First-principles data

At the r²SCAN+rVV10 level, Pd2PtSe6 [C2/m] shows an absorption of a small sphere in water (400 to 700 nm) of 13 μm²/μm³ and an absorption of a small sphere in water (700 to 1350 nm) of 3.3 μm²/μm³.
At the r2SCAN level, HfTa5Mn4 [P4/mmm] shows an absorption of a small sphere in water (400 to 700 nm) of 8.0 μm²/μm³ and an absorption of a small sphere in water (700 to 1350 nm) of 3.5 μm²/μm³.
According to r2SCAN, Zr3TaC2N2 [R-3m] has an absorption of a small sphere in water (400 to 700 nm) of 38 μm²/μm³ and an absorption of a small sphere in water (700 to 1350 nm) of 2.2 μm²/μm³.
According to r2SCAN, ScAl2Ge [I4/mmm] has an absorption of a small sphere in water (400 to 700 nm) of 9.2 μm²/μm³ and an absorption of a small sphere in water (700 to 1350 nm) of 4.1 μm²/μm³.
According to r2SCAN, CePr3Pm2N6 [C2/m] has an absorption of a small sphere in water (400 to 700 nm) of 12 μm²/μm³ and an absorption of a small sphere in water (700 to 1350 nm) of 11 μm²/μm³.
At the r2SCAN level, LiRuSn4 [I4/mcm] shows an absorption of a small sphere in water (400 to 700 nm) of 9.3 μm²/μm³ and an absorption of a small sphere in water (700 to 1350 nm) of 3.3 μm²/μm³.
At the r2SCAN level, LaRuGa [Pnma] shows an absorption of a small sphere in water (400 to 700 nm) of 13 μm²/μm³ and an absorption of a small sphere in water (700 to 1350 nm) of 4.9 μm²/μm³.
At the r2SCAN level, TaCoSi [Pnma] shows an absorption of a small sphere in water (400 to 700 nm) of 12 μm²/μm³ and an absorption of a small sphere in water (700 to 1350 nm) of 3.4 μm²/μm³.